Relaxed structures from a DFT study of these cases:
- a Si vacancy with added H near the interface of amorphous SiO2 on amorphous InGaZnO4
- a Si vacancy near the interface of amorphous SiO2 on amorphous InGaZnO4

They can include metastable forms and reference structures, such as a clean host or a free molecule. Learned potentials proposed many of the starting structures, and made any amorphous part.

A periodic cell (Ga20HIn20O150Si34Zn20, charge -1), relaxed in r2SCAN:
245
Lattice="11 0 0 0 11 0 0 0 26.3236" pbc="T T T"
O 4.765 10.33 0.027
O 7.625 9.995 0.147
Si 9.317 10.099 0.06
O 9.764 0.58 0.349
O 6.72 1.914 0.407
O 1.558 7.516 0.515
Zn 8.845 2.165 0.612
O 4.638 3.788 0.554
Zn 0.47 5.816 0.555
Ga 6.283 0.177 0.728
O 2.17 2.552 0.71
O 2.122 10.478 0.818
In 5.414 5.826 0.935
O 9.57 6.071 0.966
O 6.675 7.483 1.124
O 10.007 9.081 1.146
In 8.662 7.598 1.908
Ga 0.923 8.761 1.908
Zn 2.997 3.924 1.984
O 9.026 3.305 2.137
In 1.926 1.06 2.196
O 1.07 4.787 2.169
O 6.062 10.802 2.489
O 4.299 5.451 2.673
Zn 4.636 9.414 2.741
Ga 10.675 3.676 2.823
O 2.717 8.506 2.831
O 5.97 2.887 3.13
O 10.928 7.545 3.083
O 0.409 2.052 3.234
O 0.727 10.279 3.156
O 3.537 10.97 3.349
O 3.128 2.55 3.414
Zn 7.845 2.599 3.468
O 8.137 8.581 3.649
Ga 5.559 4.553 3.789
Zn 3.667 7.035 3.756
Zn 7.462 10.353 3.834
O 7.011 5.686 3.892
Zn 0.787 5.972 3.886
In 5.066 1.248 4.046
O 8.545 0.925 4.17
Ga 2.257 9.9 4.154
O 5.131 8.263 4.297
O 10.323 4.629 4.423
In 10.628 0.679 4.615
In 9.93 8.271 4.796
O 2.393 6.215 4.922
Zn 6.84 7.455 4.884
Ga 2.556 2.237 5.163
O 6.248 10.926 5.29
O 1.709 0.594 5.4
O 4.766 4.63 5.436
In 8.374 4.98 5.395
O 7.296 3.193 5.504
O 2.594 9.084 5.716
O 8.59 6.993 5.843
O 10.1 10.028 5.781
O 4.23 1.871 5.925
Zn 5.102 9.375 5.999
O 1.806 3.652 6.06
O 0.178 7.149 6.094
O 10.128 1.968 6.218
Zn 10.878 3.765 6.222
In 7.951 1.281 6.329
Ga 3.118 5.003 6.263
Ga 1.9 7.584 6.505
Ga 5.592 3.549 6.763
O 6.243 8.006 6.984
O 9.499 4.825 7.259
In 2.086 10.576 7.294
O 3.034 6.456 7.409
Ga 9.965 6.71 7.47
O 6.182 1.921 7.568
O 6.617 4.919 7.649
O 4.253 10.18 7.554
Zn 9.94 10.001 7.736
Ga 4.615 0.98 7.77
O 3.933 3.991 7.773
O 7.921 10.72 7.87
Ga 7.463 8.878 8.058
Zn 10.529 1.82 8.223
Zn 5.516 6.508 8.226
O 9.206 8.244 8.229
O 1.603 8.698 8.196
O 0.354 0.098 8.384
O 2.854 1.331 8.362
O 8.632 2.236 8.356
Ga 2.56 3.132 8.629
Ga 7.961 3.988 8.621
O 0.313 6.263 8.743
O 0.709 3.354 8.778
Ga 7.144 1.192 9.299
In 2.247 7.024 9.378
O 4.42 7.563 9.452
O 5.252 0.604 9.629
Ga 10.754 4.757 9.602
O 6.878 8.903 9.808
In 4.817 9.545 9.82
O 6.861 3.074 9.904
O 8.909 4.993 9.876
Zn 0.956 9.657 9.956
O 3.352 3.101 10.376
Zn 5.211 3.817 10.575
O 6.108 5.725 10.613
O 3.19 5.717 10.657
O 2.887 10.129 10.708
O 10.309 10.276 10.73
O 7.822 0.545 10.923
In 3.159 1.126 10.969
O 1.352 8.05 11.119
In 8.426 9.437 11.134
O 9.771 2.53 11.345
O 0.464 4.985 11.28
Ga 7.871 5.799 11.267
Ga 4.656 6.659 11.304
Zn 2.289 4.287 11.538
Ga 10.524 0.872 11.667
O 8.873 7.283 11.699
In 7.757 2.526 11.845
O 1.246 1.558 11.853
O 4.683 8.465 11.982
O 5.645 2.517 12.11
In 0.105 6.891 12.344
Zn 10.531 3.826 12.58
O 7.662 4.545 12.613
In 2.639 8.892 12.725
O 4.422 5.561 12.989
O 3.59 1.28 13.064
O 7.565 9.356 13.1
O 9.893 0.051 13.263
Si 5.139 1.664 13.424
O 2.141 6.853 13.448
O 5.882 0.207 13.499
O 2.277 4.133 13.47
Ga 5.717 9.076 13.477
O 10.272 5.454 13.614
O 10.409 8.444 13.579
O 1.377 10.236 13.72
Zn 7.841 0.152 13.796
In 1.792 1.963 13.93
Si 3.021 5.547 13.889
O 6.483 7.306 13.915
Zn 8.485 7.712 13.873
O 8.192 2.027 14.002
In 6.084 4.549 14.023
Si 10.819 9.929 14.034
O 10.801 2.656 14.125
O 4.104 9.194 14.484
O 5.346 2.724 14.621
Si 9.408 2.562 14.955
O 6.098 6.379 14.981
Si 9.771 5.471 15.172
O 8.971 4.051 15.435
O 8.864 6.729 15.443
O 3.398 5.534 15.468
O 10.366 10.104 15.6
O 2.19 1.868 15.889
O 0.13 5.397 16.073
Si 4.152 9.646 16.061
O 9.672 1.593 16.229
O 5.388 10.687 16.175
O 7.899 10.751 16.42
H 7.204 6.83 16.52
Si 9.503 0.026 16.594
O 2.818 10.377 16.596
O 4.521 3.735 17.011
Si 3.607 5.064 17.003
O 4.543 8.414 16.998
Si 2.513 0.91 17.107
Si 6.52 0.17 17.201
O 6.357 1.769 17.408
O 6.938 7.126 17.409
Si 0.617 5.377 17.586
O 2.141 4.816 17.665
Si 4.995 2.503 17.925
O 4.442 6.093 17.932
Si 5.432 7.378 17.873
O 3.808 1.41 17.974
O 9.94 10.735 18.113
O 1.292 0.892 18.173
O 0.602 6.896 18.177
O 10.616 4.477 18.496
O 6.429 10.463 18.656
Si 10.938 0.662 18.994
O 10.097 2.014 19.284
O 5.346 3.055 19.415
O 5.695 8.02 19.368
O 2.587 8.068 19.514
Si 1.148 7.325 19.621
Si 10.352 3.522 19.763
Si 5.834 9.563 19.858
O 4.305 9.943 20.277
O 0.144 8.339 20.393
O 0.28 10.969 20.402
O 3.117 3.973 20.45
O 1.339 5.996 20.514
O 0.652 3.48 20.714
Si 4.699 3.816 20.665
O 9.108 4.056 20.681
O 5.271 5.323 20.847
Si 3.312 8.777 20.785
Si 1.768 4.56 21.084
O 6.684 9.793 21.213
Si 0.587 9.648 21.257
O 4.022 7.621 21.689
O 2.151 9.499 21.65
O 4.96 2.983 22.026
Si 5.007 6.39 22.032
Si 8.814 3.938 22.266
O 6.465 6.955 22.389
O 7.539 2.995 22.534
O 10.808 9.752 22.65
O 1.909 4.755 22.678
Si 6.736 10.347 22.749
O 8.883 8.009 22.819
O 6.06 0.812 22.897
Si 6.103 2.412 23.006
O 10.152 3.415 23.004
O 8.514 5.386 22.988
O 8.324 10.582 23.045
Si 7.832 6.858 23.198
O 4.373 5.566 23.308
Si 9.42 9.448 23.368
O 6.09 9.333 23.807
Si 2.92 5.083 23.88
O 5.774 2.894 24.52
Si 10.567 3.449 24.573
O 2.374 6.37 24.721
O 0.742 2.367 24.813
O 2.971 3.716 24.763
O 7.562 6.905 24.807
O 9.686 9.417 24.955
O 2.994 0.948 25.115
O 2.832 9.114 25.078
O 10.908 4.945 25.151
O 9.136 3.186 25.33
Si 2.252 2.396 25.421
In 8.704 5.277 25.639
In 6.196 8.465 25.628
Si 2.761 7.601 25.708
Si 3.162 10.505 25.894
Si 5.944 3.232 26.095
O 4.314 7.306 26.185
O 6.88 4.565 26.319

A periodic cell (Ga20HIn20O150Si34Zn20, charge -1), relaxed in r2SCAN:
245
Lattice="11 0 0 0 11 0 0 0 26.3236" pbc="T T T"
Si 9.351 10.073 0.067
O 7.66 9.968 0.16
O 9.801 0.559 0.313
O 6.781 1.903 0.444
O 1.596 7.524 0.534
Zn 8.909 2.144 0.638
O 4.679 3.75 0.567
Zn 0.504 5.819 0.566
Ga 6.328 0.163 0.725
O 2.203 2.561 0.723
O 2.22 10.498 0.841
In 5.428 5.794 0.915
O 9.604 6.073 0.951
O 6.7 7.441 1.102
O 10.043 9.069 1.16
In 8.679 7.586 1.894
Zn 3.005 3.919 2.027
Ga 0.967 8.74 1.966
O 9.044 3.346 2.113
In 1.964 1.063 2.221
O 1.097 4.798 2.189
O 6.077 10.78 2.477
O 4.309 5.453 2.669
Ga 10.694 3.682 2.821
Zn 4.635 9.409 2.763
O 2.735 8.51 2.882
O 5.99 2.917 3.103
O 10.959 7.523 3.103
O 0.385 2.031 3.174
O 0.765 10.272 3.175
O 3.116 2.54 3.445
O 3.573 10.966 3.385
Zn 7.871 2.638 3.452
O 8.158 8.576 3.622
Ga 5.578 4.568 3.791
Zn 3.676 7.025 3.774
Zn 7.517 10.361 3.809
O 7.049 5.676 3.869
Zn 0.813 5.958 3.932
In 5.115 1.256 3.995
O 8.573 0.952 4.129
Ga 2.276 9.948 4.237
O 5.158 8.243 4.293
O 10.339 4.627 4.425
In 10.662 0.685 4.608
Zn 6.864 7.442 4.835
In 9.941 8.25 4.796
O 2.415 6.232 4.984
Ga 2.614 2.211 5.244
O 6.296 10.926 5.258
O 1.74 0.575 5.416
In 8.39 4.992 5.422
O 7.329 3.197 5.471
O 4.808 4.704 5.452
O 10.01 10.04 5.73
O 4.371 1.978 5.849
O 8.574 7.012 5.84
O 2.626 9.092 5.776
Zn 5.148 9.377 5.959
O 1.846 3.68 6.056
O 0.193 7.13 6.108
O 10.155 1.977 6.201
Zn 10.914 3.77 6.209
In 7.979 1.269 6.293
Ga 3.165 5.003 6.307
Ga 1.935 7.569 6.521
Ga 5.636 3.539 6.715
O 6.188 7.973 7.025
O 9.549 4.837 7.256
O 3.186 6.498 7.446
O 6.238 1.916 7.535
Ga 10 6.706 7.502
O 4.346 10.209 7.506
In 2.129 10.533 7.476
O 6.643 4.898 7.628
Ga 4.633 1.03 7.703
Zn 9.888 9.979 7.672
O 3.984 4.017 7.845
O 2.842 1.478 7.934
O 7.888 10.694 7.868
Zn 5.327 6.492 8.115
Ga 7.431 8.835 8.074
Zn 10.556 1.818 8.207
O 9.187 8.223 8.242
O 1.533 8.588 8.168
O 8.661 2.227 8.341
O 0.271 0.056 8.366
Ga 7.954 3.966 8.623
Ga 2.585 3.109 8.672
O 0.729 3.335 8.839
O 0.336 6.247 8.799
Ga 7.145 1.151 9.235
In 2.242 7.038 9.438
O 5.221 0.693 9.587
Ga 10.758 4.732 9.632
O 4.392 7.574 9.645
In 4.733 9.622 9.688
O 6.808 8.924 9.808
O 2.674 10.424 9.82
O 6.89 2.993 9.902
O 8.912 4.975 9.87
Zn 0.866 9.676 9.949
O 3.31 2.925 10.434
Zn 5.175 3.645 10.451
O 6.105 5.52 10.57
O 3.142 5.622 10.668
O 7.745 0.507 10.911
O 10.276 10.22 10.859
In 8.348 9.451 11.127
In 3.229 0.895 11.153
Ga 7.849 5.825 11.247
Ga 4.688 6.478 11.246
O 1.436 8.13 11.221
O 0.429 4.981 11.34
O 9.84 2.441 11.402
Zn 2.252 4.184 11.568
O 8.912 7.329 11.614
Ga 10.565 0.796 11.791
In 7.803 2.449 11.807
O 4.22 9.834 11.883
O 1.315 1.331 12.021
O 5.729 2.77 12.239
In 0.073 6.927 12.331
O 5.566 7.666 12.485
Zn 10.361 3.896 12.614
O 7.937 4.489 12.558
In 2.633 8.792 12.944
O 4.354 5.423 13.053
O 6.606 6.78 13.053
O 3.656 1.511 13.18
O 7.432 9.442 13.181
Ga 5.548 9.672 13.185
O 9.907 0.02 13.413
O 2.177 4.115 13.531
O 2.131 6.805 13.527
O 5.955 0.496 13.645
Si 5.182 1.935 13.552
In 6.197 4.661 13.734
O 10.235 5.542 13.673
Zn 8.339 7.739 13.703
O 10.306 8.387 13.684
O 1.354 10.097 13.889
Zn 7.907 0.155 14.016
In 1.77 2.005 14.009
O 8.224 2.046 14.022
Si 2.985 5.474 13.957
O 10.797 2.733 14.154
Si 10.788 9.849 14.159
O 4.192 9.206 14.473
O 5.422 3.016 14.725
Si 9.418 2.583 14.986
Si 9.58 5.527 15.157
O 8.404 6.616 15.257
O 8.945 4.052 15.489
O 3.406 5.523 15.529
O 10.355 10.034 15.732
O 2.18 1.784 15.955
Si 4.193 9.603 16.06
O 9.732 1.598 16.246
O 10.828 5.713 16.174
O 5.4 10.662 16.207
O 7.906 10.825 16.365
H 7.231 6.646 16.454
Si 9.515 0.048 16.648
O 2.847 10.29 16.623
O 4.59 8.327 16.927
O 6.454 6.385 17.004
Si 3.447 5.027 17.075
Si 6.53 0.194 17.201
Si 2.51 0.809 17.157
O 4.334 3.695 17.172
O 6.302 1.778 17.414
O 1.914 4.794 17.569
Si 0.441 5.474 17.619
Si 5.329 7.193 17.803
O 3.796 1.309 18.039
Si 4.931 2.46 17.996
O 4.149 6.104 18.071
O 1.278 0.746 18.21
O 9.856 10.763 18.192
O 0.553 6.96 18.264
O 10.464 4.558 18.533
O 6.558 10.437 18.627
Si 10.921 0.647 19.052
O 5.914 7.931 19.16
O 10.141 2.042 19.277
O 5.348 2.973 19.479
O 2.605 8.112 19.499
Si 1.189 7.351 19.674
Si 10.313 3.553 19.782
Si 5.964 9.455 19.767
O 4.433 9.845 20.149
O 3.118 3.906 20.471
O 1.448 6.014 20.525
O 0.212 8.349 20.491
O 0.241 10.981 20.48
O 0.632 3.546 20.701
Si 4.701 3.765 20.711
O 9.066 4.014 20.724
Si 3.379 8.79 20.751
O 5.266 5.279 20.853
Si 1.794 4.56 21.099
O 6.769 9.66 21.154
Si 0.661 9.676 21.32
O 4.098 7.621 21.631
O 2.26 9.586 21.612
Si 5.045 6.369 22.028
O 4.966 2.953 22.079
Si 8.823 3.898 22.318
O 6.521 6.9 22.361
O 7.55 2.961 22.6
O 1.93 4.745 22.691
O 10.921 9.716 22.736
Si 6.815 10.275 22.679
O 6.118 0.739 22.783
O 8.952 7.965 22.805
Si 6.119 2.33 23.021
O 10.181 3.381 23.018
O 8.547 5.353 23.032
O 8.404 10.531 22.965
Si 7.876 6.838 23.204
O 4.386 5.585 23.31
Si 9.484 9.404 23.37
O 6.184 9.281 23.762
Si 2.934 5.1 23.895
O 5.769 2.733 24.551
Si 10.612 3.435 24.589
O 2.384 6.399 24.71
O 0.796 2.362 24.812
O 3.005 3.743 24.785
O 7.598 6.908 24.804
O 9.686 9.373 24.962
O 3.047 0.966 25.117
O 2.86 9.128 25.082
O 10.952 4.934 25.155
O 9.186 3.168 25.349
Si 2.298 2.408 25.438
In 8.734 5.257 25.642
In 6.227 8.456 25.62
Si 2.785 7.616 25.715
Si 3.218 10.52 25.892
Si 5.975 3.184 26.098
O 6.881 4.548 26.227
O 4.339 7.3 26.174
O 4.836 10.325 26.288

A periodic cell (Ga20HIn20O150Si34Zn20, net moment 1 μB), relaxed in r2SCAN:
245
Lattice="11 0 0 0 11 0 0 0 26.3236" pbc="T T T"
O 4.771 10.321 0.017
Si 9.319 10.086 0.083
O 7.625 9.976 0.177
O 9.768 0.567 0.361
O 6.743 1.91 0.43
O 1.569 7.518 0.541
Zn 8.863 2.158 0.617
O 4.643 3.751 0.566
Zn 0.476 5.819 0.554
Ga 6.286 0.172 0.711
O 2.149 2.558 0.735
In 5.397 5.801 0.894
O 2.141 10.482 0.857
O 9.576 6.063 0.96
O 6.672 7.446 1.102
O 10.019 9.074 1.167
In 8.652 7.585 1.887
Ga 0.936 8.762 1.946
Zn 2.993 3.917 2.009
O 9.045 3.339 2.114
In 1.918 1.066 2.231
O 1.082 4.803 2.189
O 6.045 10.815 2.475
O 4.288 5.464 2.659
Zn 4.602 9.424 2.731
Ga 10.687 3.691 2.822
O 2.702 8.521 2.882
O 5.99 2.936 3.103
O 10.942 7.537 3.103
O 0.721 10.277 3.211
O 0.391 2.061 3.262
O 3.115 2.541 3.443
Zn 7.863 2.653 3.446
O 3.533 10.972 3.384
O 8.146 8.599 3.611
Ga 5.564 4.591 3.769
Zn 3.659 7.036 3.755
Zn 7.499 10.379 3.765
O 7.035 5.702 3.854
Zn 0.811 5.978 3.906
In 5.078 1.275 3.956
O 8.573 0.969 4.138
Ga 2.252 9.936 4.236
O 5.141 8.262 4.268
O 10.333 4.633 4.435
In 10.646 0.687 4.646
Zn 6.856 7.473 4.822
In 9.932 8.286 4.783
O 2.405 6.241 4.98
Ga 2.596 2.213 5.24
O 6.283 10.94 5.237
O 1.701 0.587 5.447
O 4.804 4.699 5.435
In 8.382 5.023 5.38
O 7.339 3.207 5.481
O 4.362 1.967 5.838
O 8.575 7.037 5.829
O 2.635 9.107 5.782
O 9.93 10.07 5.757
Zn 5.114 9.378 5.931
O 1.836 3.685 6.054
O 0.189 7.18 6.105
In 7.888 1.212 6.239
Zn 10.91 3.801 6.209
O 10.101 2.002 6.31
Ga 3.164 5.004 6.29
Ga 1.943 7.575 6.518
Ga 5.657 3.554 6.697
O 6.192 7.998 6.998
O 9.531 4.877 7.239
O 3.192 6.495 7.434
O 6.251 1.918 7.534
Ga 10.009 6.744 7.495
O 4.364 10.216 7.498
In 2.149 10.53 7.503
O 6.653 4.939 7.586
Ga 4.626 1.043 7.652
Zn 9.898 9.995 7.697
O 4.016 4.021 7.822
O 2.842 1.491 7.932
O 7.875 10.746 7.896
Zn 5.324 6.505 8.085
Ga 7.425 8.85 8.059
O 9.18 8.25 8.245
O 1.552 8.589 8.175
Zn 10.682 1.829 8.278
O 8.786 2.347 8.257
O 0.285 0.05 8.396
Ga 8.035 4.096 8.525
Ga 2.648 3.122 8.694
O 0.358 6.26 8.776
O 0.788 3.365 8.861
Ga 7.067 1.048 9.261
In 2.269 7.037 9.437
O 5.203 0.692 9.574
O 4.417 7.553 9.62
Ga 10.812 4.764 9.65
In 4.731 9.601 9.684
O 7.09 2.936 9.794
O 6.819 8.95 9.793
O 2.701 10.431 9.819
O 8.966 4.998 9.854
Zn 0.908 9.664 9.986
O 3.395 2.921 10.431
Zn 5.317 3.603 10.443
O 6.143 5.467 10.481
O 3.166 5.616 10.662
O 7.786 0.476 10.889
O 10.323 10.186 10.906
In 8.385 9.427 11.118
In 3.32 0.895 11.174
Ga 7.876 5.821 11.223
Ga 4.736 6.42 11.223
O 1.471 8.11 11.235
O 9.956 2.364 11.409
O 0.486 4.968 11.356
Zn 2.327 4.167 11.569
O 8.989 7.308 11.584
In 7.918 2.427 11.795
Ga 10.658 0.723 11.889
O 4.248 9.895 11.886
O 1.418 1.216 12.101
O 5.833 2.59 12.066
O 5.59 7.724 12.344
In 0.134 6.89 12.376
O 7.974 4.472 12.509
Zn 10.454 3.842 12.609
O 6.662 6.847 12.843
In 2.692 8.771 12.939
O 4.51 5.431 13.056
O 3.766 1.587 13.192
O 7.453 9.439 13.181
Ga 5.581 9.738 13.186
Si 5.313 1.997 13.498
O 2.291 4.111 13.522
O 2.222 6.773 13.495
O 9.96 10.92 13.482
Zn 8.344 7.703 13.632
O 6.019 0.525 13.713
O 10.315 5.46 13.719
O 10.267 8.264 13.77
In 6.447 4.899 13.936
Si 3.118 5.467 13.926
In 1.899 2.014 14.04
O 8.353 1.995 13.98
O 1.358 9.919 13.981
Zn 7.951 0.124 14.063
O 10.912 2.669 14.131
Si 10.792 9.723 14.245
O 4.239 9.204 14.456
O 5.62 3.13 14.601
Si 9.547 2.47 14.97
O 8.088 6.222 14.961
Si 9.51 5.412 15.12
O 9.08 3.908 15.55
O 3.523 5.538 15.499
O 10.307 9.879 15.806
O 2.207 1.725 15.986
Si 4.216 9.565 16.056
O 9.856 1.471 16.209
O 5.415 10.623 16.23
O 10.506 5.957 16.266
O 7.907 10.842 16.404
H 7.131 6.595 16.612
O 2.873 10.233 16.646
Si 9.526 10.968 16.691
O 4.615 8.25 16.866
Si 3.378 5.032 17.035
Si 6.517 0.202 17.227
Si 2.52 0.747 17.188
O 4.211 3.66 17.165
O 6.401 6.274 17.158
O 1.785 4.881 17.347
O 6.253 1.788 17.404
Si 0.333 5.581 17.588
Si 5.246 7.158 17.864
Si 4.881 2.461 18.002
O 3.789 1.27 18.084
O 4.042 6.084 18.093
O 1.276 0.668 18.221
O 9.841 10.739 18.246
O 0.553 7.027 18.278
O 10.439 4.615 18.533
O 6.539 10.446 18.655
Si 10.917 0.649 19.069
O 10.167 2.072 19.213
O 5.823 7.949 19.188
O 5.32 3.026 19.456
O 2.602 8.149 19.538
Si 1.18 7.394 19.698
Si 10.295 3.576 19.757
Si 5.926 9.476 19.797
O 4.409 9.89 20.2
O 3.082 3.931 20.445
O 0.219 0.035 20.523
O 1.423 6.043 20.531
O 0.202 8.394 20.512
O 0.601 3.576 20.693
Si 4.665 3.801 20.697
O 9.034 3.998 20.701
Si 3.357 8.831 20.801
O 5.215 5.32 20.857
Si 1.765 4.583 21.094
O 6.75 9.656 21.174
Si 0.638 9.718 21.351
O 4.066 7.656 21.683
O 2.234 9.628 21.653
O 4.933 2.979 22.059
Si 5.008 6.393 22.052
Si 8.794 3.906 22.297
O 6.489 6.918 22.379
O 7.513 2.985 22.594
O 1.911 4.747 22.687
Si 6.782 10.296 22.69
O 6.082 0.759 22.765
O 8.922 7.99 22.812
O 10.888 9.747 22.762
Si 6.081 2.35 23.003
O 10.148 3.385 23.006
O 8.532 5.37 23
O 8.367 10.555 22.987
Si 7.857 6.848 23.197
O 4.359 5.589 23.329
Si 9.45 9.428 23.384
O 6.138 9.319 23.785
Si 2.905 5.096 23.9
O 5.724 2.745 24.537
Si 10.572 3.436 24.576
O 2.348 6.39 24.72
O 0.749 2.359 24.817
O 2.961 3.738 24.794
O 7.582 6.909 24.802
O 9.649 9.392 24.977
O 2.997 0.959 25.145
O 2.815 9.127 25.093
O 10.913 4.934 25.152
O 9.142 3.173 25.333
Si 2.249 2.405 25.446
In 8.705 5.262 25.638
In 6.208 8.455 25.616
Si 2.752 7.612 25.716
Si 3.16 10.512 25.913
Si 5.935 3.191 26.082
O 6.845 4.552 26.22
O 4.311 7.306 26.168

A periodic cell (Ga20HIn20O150Si34Zn20, charge -2, net moment 1 μB), relaxed in r2SCAN:
245
Lattice="11 0 0 0 11 0 0 0 26.3236" pbc="T T T"
O 7.659 9.982 0.145
Si 9.348 10.071 0.067
O 9.812 0.556 0.29
O 6.793 1.91 0.433
O 1.585 7.539 0.516
Zn 8.916 2.137 0.634
O 4.673 3.735 0.564
Zn 0.51 5.824 0.565
Ga 6.327 0.172 0.72
O 2.184 2.574 0.715
O 2.24 10.524 0.828
In 5.412 5.801 0.918
O 9.615 6.07 0.966
O 6.706 7.437 1.09
O 10.03 9.067 1.165
In 8.673 7.572 1.923
Zn 2.994 3.925 2.03
Ga 0.943 8.731 1.976
O 9.038 3.351 2.099
In 1.962 1.068 2.217
O 1.093 4.806 2.187
O 6.069 10.784 2.468
O 4.289 5.45 2.67
Ga 10.687 3.689 2.814
Zn 4.631 9.403 2.758
O 2.708 8.508 2.881
O 5.985 2.926 3.1
O 10.938 7.522 3.111
O 0.379 2.038 3.167
O 0.756 10.281 3.165
O 3.112 2.538 3.442
Zn 7.864 2.638 3.443
O 3.569 10.961 3.386
O 8.143 8.573 3.646
Ga 5.572 4.578 3.788
Zn 3.664 7.028 3.768
Zn 7.509 10.363 3.803
O 7.044 5.688 3.876
Zn 0.804 5.96 3.935
In 5.11 1.26 3.992
O 8.571 0.954 4.115
Ga 2.267 9.946 4.231
O 5.141 8.247 4.295
O 10.334 4.626 4.425
In 10.654 0.687 4.601
In 9.928 8.251 4.815
Zn 6.85 7.445 4.858
O 2.408 6.232 4.989
Ga 2.606 2.211 5.24
O 6.294 10.934 5.258
O 1.731 0.576 5.415
In 8.385 4.989 5.421
O 7.318 3.194 5.479
O 4.804 4.702 5.454
O 10.006 10.047 5.74
O 2.607 9.095 5.777
O 4.36 1.975 5.853
O 8.573 7.006 5.873
Zn 5.141 9.388 5.952
O 1.841 3.676 6.063
O 0.185 7.122 6.119
O 10.149 1.975 6.2
Zn 10.906 3.768 6.206
In 7.971 1.26 6.287
Ga 3.159 5 6.306
Ga 1.929 7.566 6.52
Ga 5.637 3.536 6.713
O 6.18 7.974 7.015
O 9.539 4.824 7.271
O 3.183 6.495 7.448
O 6.231 1.91 7.542
Ga 9.983 6.704 7.508
O 4.338 10.208 7.506
In 2.116 10.533 7.467
O 6.635 4.896 7.638
Ga 4.623 1.031 7.701
Zn 9.873 9.983 7.678
O 3.98 4.016 7.851
O 7.875 10.689 7.878
O 2.833 1.472 7.951
Zn 5.308 6.49 8.087
Ga 7.423 8.826 8.073
Zn 10.553 1.815 8.201
O 1.532 8.585 8.173
O 8.658 2.218 8.346
O 9.181 8.224 8.268
O 0.264 0.051 8.377
Ga 7.961 3.963 8.613
Ga 2.579 3.111 8.673
O 0.725 3.328 8.849
O 0.325 6.248 8.811
Ga 7.14 1.145 9.231
In 2.24 7.03 9.438
O 5.21 0.692 9.597
Ga 10.756 4.726 9.634
O 4.395 7.562 9.643
In 4.726 9.615 9.679
O 6.797 8.912 9.81
O 2.671 10.411 9.828
O 6.89 2.99 9.903
O 8.91 4.959 9.882
Zn 0.861 9.664 9.937
O 3.31 2.929 10.44
Zn 5.173 3.642 10.441
O 6.107 5.501 10.613
O 3.138 5.627 10.687
O 7.742 0.5 10.914
O 10.281 10.204 10.874
In 3.239 0.894 11.14
In 8.348 9.438 11.109
Ga 4.69 6.482 11.246
O 1.433 8.123 11.225
O 0.426 4.972 11.348
Ga 7.857 5.808 11.252
O 9.844 2.428 11.416
Zn 2.25 4.181 11.573
O 8.911 7.316 11.627
Ga 10.574 0.784 11.79
In 7.805 2.445 11.796
O 4.228 9.821 11.882
O 1.323 1.321 12.025
O 5.732 2.769 12.248
In 0.072 6.922 12.328
O 5.572 7.654 12.503
Zn 10.358 3.889 12.62
O 7.95 4.476 12.57
In 2.636 8.788 12.934
O 4.348 5.42 13.065
O 6.604 6.774 13.092
O 3.661 1.497 13.183
O 7.443 9.434 13.178
Ga 5.558 9.657 13.178
O 9.924 0.02 13.427
O 2.176 4.11 13.543
O 2.126 6.803 13.541
O 5.963 0.485 13.642
Si 5.185 1.922 13.555
In 6.187 4.64 13.712
O 10.237 5.538 13.68
Zn 8.344 7.73 13.705
O 10.311 8.381 13.692
O 1.364 10.085 13.906
Zn 7.922 0.154 13.978
In 1.775 1.996 14.006
O 8.229 2.043 14.036
Si 2.981 5.472 13.964
O 10.805 2.732 14.167
Si 10.797 9.841 14.167
O 4.202 9.202 14.475
O 5.42 3 14.732
Si 9.425 2.578 14.995
Si 9.589 5.523 15.164
O 8.422 6.619 15.277
O 8.959 4.048 15.508
O 3.402 5.527 15.539
O 10.362 10.025 15.742
O 2.182 1.766 15.957
Si 4.211 9.6 16.057
O 10.848 5.708 16.171
O 5.404 10.675 16.207
O 9.74 1.592 16.256
O 7.913 10.819 16.38
H 7.256 6.632 16.451
O 2.865 10.274 16.636
Si 9.521 0.041 16.652
O 4.63 8.328 16.923
O 6.494 6.384 17.032
Si 3.456 5.035 17.081
Si 6.537 0.198 17.201
Si 2.523 0.796 17.157
O 4.337 3.697 17.177
O 6.312 1.783 17.42
O 1.927 4.807 17.59
Si 0.45 5.481 17.62
Si 5.356 7.193 17.806
O 3.806 1.308 18.039
Si 4.939 2.461 17.996
O 4.168 6.11 18.073
O 1.298 0.724 18.219
O 9.868 10.756 18.197
O 0.55 6.971 18.26
O 10.47 4.566 18.532
O 6.557 10.441 18.628
Si 10.934 0.641 19.051
O 5.925 7.933 19.169
O 10.165 2.043 19.258
O 5.351 2.975 19.48
O 2.607 8.122 19.493
Si 1.189 7.362 19.669
Si 10.32 3.552 19.774
Si 5.972 9.458 19.771
O 4.44 9.846 20.154
O 3.121 3.919 20.462
O 1.448 6.023 20.516
O 0.215 8.359 20.488
O 0.243 10.989 20.488
O 0.636 3.554 20.697
Si 4.703 3.769 20.711
O 9.062 3.992 20.705
Si 3.383 8.792 20.749
O 5.277 5.279 20.855
Si 1.797 4.57 21.093
O 6.786 9.668 21.148
Si 0.665 9.681 21.324
O 4.095 7.616 21.622
O 2.264 9.589 21.609
Si 5.05 6.373 22.029
O 4.956 2.951 22.076
Si 8.818 3.903 22.302
O 6.522 6.915 22.356
O 7.538 2.976 22.59
O 1.934 4.759 22.682
O 10.928 9.718 22.74
Si 6.827 10.282 22.677
O 6.126 0.744 22.764
O 8.953 7.978 22.788
Si 6.114 2.332 23.018
O 10.172 3.385 23.007
O 8.554 5.37 22.974
O 8.416 10.543 22.962
Si 7.884 6.843 23.192
O 4.388 5.589 23.305
Si 9.488 9.408 23.373
O 6.197 9.284 23.752
Si 2.931 5.12 23.893
O 5.76 2.724 24.545
Si 10.606 3.45 24.579
O 2.38 6.432 24.681
O 0.796 2.38 24.79
O 2.997 3.769 24.786
O 7.615 6.904 24.79
O 9.686 9.364 24.961
O 3.045 0.99 25.096
O 10.948 4.949 25.138
O 2.856 9.151 25.067
O 9.186 3.176 25.344
Si 2.293 2.426 25.433
In 6.23 8.461 25.62
In 8.728 5.261 25.67
Si 2.778 7.64 25.705
Si 3.225 10.545 25.875
Si 5.97 3.184 26.094
O 6.863 4.557 26.199
O 4.329 7.314 26.162
O 4.845 10.352 26.248
